Calculated properties

ZrH2As2O6 (P-3m1, #164) by r2SCAN+D4 → ρ 3.80 g/cm³, signed distance to the hull of all other phases (positive above) 222 meV per atom
titanium monoarsenide (P63/mmc, #194) by r2SCAN → ρ 5.90 g/cm³, signed distance to the hull of all other phases (positive above) -156 meV per atom, E_coh per atom 4.83 eV per atom, density of states at the Fermi energy 0.47 per eV per atom
ScGa3S6 (R3) by r2SCAN → ρ 3.90 g/cm³, signed distance to the hull of all other phases (positive above) 176 meV per atom, E_coh per atom 4.01 eV per atom
TaK3Se4 (Pnma, #62) by r2SCAN+rVV10 → ρ 4.00 g/cm³, signed distance to the hull of all other phases (positive above) -157 meV per atom, E_coh per atom 4.06 eV per atom
tetragonal Nb3Si by r2SCAN → ρ 7.49 g/cm³, signed distance to the hull of all other phases (positive above) 11 meV per atom, E_coh per atom 6.47 eV per atom, density of states at the Fermi energy 0.60 per eV per atom; vs experiment: density = 7.53 g/cm³ (Ti3P type)
GaBiTeO6 (P-31c, #163) by r2SCAN → ρ 7.21 g/cm³, signed distance to the hull of all other phases (positive above) -19 meV per atom, E_coh per atom 4.20 eV per atom
ZrAuZn4 (I-4m2) by r2SCAN → ρ 9.58 g/cm³, signed distance to the hull of all other phases (positive above) 160 meV per atom, E_coh per atom 2.66 eV per atom, density of states at the Fermi energy 0.30 per eV per atom
PbPdDy (P-62m, #189) by r2SCAN → ρ 11.75 g/cm³, signed distance to the hull of all other phases (positive above) -52 meV per atom, density of states at the Fermi energy 0.29 per eV per atom
K2SiAs2 (Ibam) by r2SCAN → ρ 2.87 g/cm³, signed distance to the hull of all other phases (positive above) -90 meV per atom, E_coh per atom 3.01 eV per atom
ZnCu6O8 (Fm-3m, #225) by r2SCAN → ρ 5.22 g/cm³, signed distance to the hull of all other phases (positive above) 46 meV per atom, E_coh per atom 3.97 eV per atom, density of states at the Fermi energy 0.20 per eV per atom
Nb4Zr12C16N (R3m, #160), no spin by r2SCAN → ρ 6.78 g/cm³, E_coh per atom 7.45 eV per atom, density of states at the Fermi energy 0.203 per eV per atom
MoGdO4F (P21/c, #14) by r2SCAN → ρ 5.52 g/cm³, signed distance to the hull of all other phases (positive above) -5 meV per atom, E_coh per atom 6.16 eV per atom
ScAuO2 (P63/mmc, #194) by r2SCAN+rVV10 → ρ 8.33 g/cm³, E_coh per atom 5.89 eV per atom
Al72CoLa23 (P-6m2, #187) by r2SCAN → ρ 4.07 g/cm³, signed distance to the hull of all other phases (positive above) 54 meV per atom, E_coh per atom 4.11 eV per atom, density of states at the Fermi energy 0.35 per eV per atom
GeSi7O16 (Immm) by r2SCAN → ρ 4.55 g/cm³, signed distance to the hull of all other phases (positive above) 141 meV per atom, E_coh per atom 6.12 eV per atom
MnCu16Y7O32 (C2, #5) by r2SCAN+U → ρ 6.10 g/cm³, signed distance to the hull of all other phases (positive above) 35 meV per atom
MnHg4Te4Se (I-4, #82) by PBEsol → ρ 7.48 g/cm³, signed distance to the hull of all other phases (positive above) 80 meV per atom, density of states at the Fermi energy 0.01 per eV per atom
Ag16Hg8Ge7IrO32 (P1, #1) by r2SCAN → ρ 7.85 g/cm³, signed distance to the hull of all other phases (positive above) 94 meV per atom, E_coh per atom 3.45 eV per atom, density of states at the Fermi energy 0.05 per eV per atom
Hf3Cr2Ga6 (Pmmn) by r2SCAN → ρ 9.58 g/cm³, signed distance to the hull of all other phases (positive above) 2 meV per atom, E_coh per atom 4.33 eV per atom, density of states at the Fermi energy 0.49 per eV per atom
CaSb2H2F14 (P21/c, #14) by r2SCAN → ρ 3.41 g/cm³, signed distance to the hull of all other phases (positive above) -9 meV per atom, E_coh per atom 3.89 eV per atom
Ti5Na4O12 (C2/m, #12) by r2SCAN → ρ 3.35 g/cm³, signed distance to the hull of all other phases (positive above) 96 meV per atom, E_coh per atom 5.83 eV per atom
InAuSe2 (C2/m, #12) by r2SCAN+rVV10 → ρ 7.30 g/cm³, E_coh per atom 3.32 eV per atom
MoSc3O6 (Ia-3, #206) by r2SCAN+U → ρ 4.52 g/cm³, signed distance to the hull of all other phases (positive above) -12 meV per atom
Sn2Mg2AsP3 (C2, #5) by r2SCAN+rVV10 → ρ 3.71 g/cm³, signed distance to the hull of all other phases (positive above) 2 meV per atom, E_coh per atom 3.44 eV per atom
Pr2Al3Si (Pmm2) by r2SCAN → ρ 4.63 g/cm³, signed distance to the hull of all other phases (positive above) 10 meV per atom, density of states at the Fermi energy 0.35 per eV per atom
Rh2NiSr2 (Cmce, #64) by r2SCAN → ρ 6.68 g/cm³, signed distance to the hull of all other phases (positive above) 11 meV per atom, E_coh per atom 4.02 eV per atom, density of states at the Fermi energy 0.50 per eV per atom
Zn12Y (I4/mmm, #139) by r2SCAN → ρ 7.37 g/cm³, signed distance to the hull of all other phases (positive above) 0 meV per atom, E_coh per atom 1.88 eV per atom, density of states at the Fermi energy 0.18 per eV per atom
Ge8Te7Se (R3m, #160) by r2SCAN+D4 → ρ 5.87 g/cm³, signed distance to the hull of all other phases (positive above) 29 meV per atom
monoclinic wolframite scandium orthoniobate by r2SCAN → ρ 4.80 g/cm³, signed distance to the hull of all other phases (positive above) -54 meV per atom, E_coh per atom 6.98 eV per atom
zircon-type terbium orthovanadate by r2SCAN → ρ 5.64 g/cm³, signed distance to the hull of all other phases (positive above) -209 meV per atom
Rh3Ca2Sb (R-3m, #166) by PBEsol → ρ 7.59 g/cm³, signed distance to the hull of all other phases (positive above) -10 meV per atom, density of states at the Fermi energy 0.54 per eV per atom
Ti3SnC4 (Pm-3m) by r2SCAN → ρ 5.89 g/cm³, signed distance to the hull of all other phases (positive above) 523 meV per atom, E_coh per atom 6.18 eV per atom, density of states at the Fermi energy 0.14 per eV per atom